DFT results

| crystal | symmetry | theory | average nearest-neighbor distance around Fe (CN = 12) [angstrom] |
|---|---|---|---|
| Fe2CoNi2 | No. 8 | DFT-PBE | 2.524 |